Calculated properties

CaMgSe2 (space group R-3m) | r²SCAN+rVV10 | density: 4.02 g/cm³ | formation energy with respect to competing phases: 20 meV per atom | atomisation energy per atom: 4.24 eV per atom
LiCaZnSiC6 (space group P-3m1) | r²SCAN | E_form: -0.2 eV per atom
La2MgTiO6 (space group P21/c) | r²SCAN | density: 6.07 g/cm³ | formation energy with respect to competing phases: -29 meV per atom | atomisation energy per atom: 6.69 eV per atom
Tl2TiO5 (space group Pnma) | perturbation theory for the dielectric response (r²SCAN) | high-frequency dielectric constant ε_∞ used in the polaron model: 6.44
CsYS2 (space group R-3m), gap: HSE06, wavelength: 589, thickness: 500 | r²SCAN+rVV10 | calculated E_P at the smallest direct gap: 1.28 eV
Sr3Bi2Se6 (space group R-3m) | HSE06 with spin-orbit coupling | calculated band gap E_g: 0.6 eV
ZnInGa2As3Te (space group Pmn21) | r²SCAN+rVV10 | average volume per atom: 25 Å³ per atom
NaSiB3 (space group R-3m) | r²SCAN | optical dielectric constant calculated with r2SCAN: 7.19
(10-1)-oriented PtSbI surface (space group P21/m) | r²SCAN+rVV10 | workfunction: 5.0 eV
Ti4Ir2C3 (space group P-3m1) | r²SCAN | density: 9.55 g/cm³ | atomisation energy per atom: 6.93 eV per atom | electronic density of states at the Fermi level N(E_F): 0.277 per eV per atom
Ti3VO6 (space group R3) | SCAN | largest atom-resolved magnetic moment: 1.84 μ_B | μ_0M_s: 0.11 T | abs((N_↑ − N_↓)/(N_↑ + N_↓)) at E_F: 100 % | energy gain of the FM state over the most stable alternative spin configuration: 68 meV per magnetic atom
Hg5Cd5Te2S8 (space group P21) | r²SCAN | magnetic moment per atom: 0.0 μ_B/atom
Sc7C2O6 (space group Fm-3m) | r²SCAN | density: 4.00 g/cm³ | formation energy with respect to competing phases: 22 meV per atom | atomisation energy per atom: 6.89 eV per atom | electronic density of states at the Fermi level N(E_F): 0.14 per eV per atom
PbTi2O5 (space group Pmmn) | r²SCANh | E_form: -2.8 eV per atom
CsSc2PaS4 (space group P63/mmc) | r²SCAN | bulk modulus B: 75 GPa
Zr3NbMoMnGe3 (space group Immm) | r²SCAN | average volume per atom: 18 Å³ per atom
Ti5V2B6C3 (space group Cmmm) | r²SCAN | E_form: -1.0 eV per atom
AlCr2N3 (space group P-3m1) | r²SCAN+rVV10 | density: 5.55 g/cm³ | formation energy with respect to competing phases: 55 meV per atom | atomisation energy per atom: 5.40 eV per atom
YTaN2 (space group Pnma), helium interstitial | r²SCAN | binding energy E_b of one inserted He atom: -3.09 eV | ΔV on adding one He atom: 5.1 Å³ | change in total magnetic moment of the cell on adding one He atom: 0.00 μ_B
ScZrAs2 (space group R-3m) | r²SCAN | bulk modulus B: 108 GPa
Cu7O8 (space group P-1) | a learned potential, on a structure that the potential relaxed and DFT didn't | V_MLIP (MLIP-relaxed geometry, not DFT-relaxed): 9.70 Å³ per atom | MLFF formation energy E_form of the MLFF-optimised structure without DFT re-optimisation: -0.620 eV per atom | machine-learned force field energy above the hull of competing phases (MLFF-optimised geometry, not optimised by DFT): 96 meV per atom
HoNiSi2 (space group Immm) | r²SCAN | average volume per atom: 16 Å³ per atom
Ca8Mo7O28(BO3) (space group P1) | r²SCAN+U | modulus of rigidity (G): 37 GPa | Young's modulus E: 95 GPa
RbNi2B2 (space group Cmcm) | r²SCAN | average volume per atom: 17 Å³ per atom